First-principles data

When the (301) CuSbTe surface (No. 62) is calculated with DFT-r2SCAN, the work function Φ is 4.67 eV.